rhombohedral LaAlO3 (R-3c), bismuth substituting for aluminum
functional: DD-RSH-CAM
distance from the Bi atom to its nearest neighbour, O (charge +2): 2.00 Å
displacement of the Bi atom from the lattice site (charge +2): 0.00 Å
distance from the Bi atom to its nearest neighbour, O (charge 0): 2.18 Å
displacement of the Bi atom from the lattice site (charge 0): 0.01 Å